Computed values

Q: What does ωB97M-V/SMD//B3LYP-D4 give for the aqueous oxidation of the Si-Si bond of SiF-Si across the dimer of a nine-atom cage cut from Si(100) and capped with H (a cluster model of silicon) by H2O2 (stepwise oxidative pathway, 1 M etchant, 3 added explicit waters) (remark: this method missed its lab check)?
A: The ΔEel(separated reactants → reactant complex) is -25.2 kJ mol⁻¹, the relative electronic energy of TS1 (Si–O formation and H transfer, separated reactants set to zero) is 16.9 kJ mol⁻¹, the electronic energy of the adduct intermediate relative to the separated reactants is 12.9 kJ mol⁻¹, the electronic energy of the second transition state relative to the separated reactants (Si-O forms, Si-Si breaks, O-O breaks and 2 H transfers) is 28.3 kJ/mol and the electronic energy ΔE of the product complex referenced to the free reactants is -540.6 kJ mol⁻¹.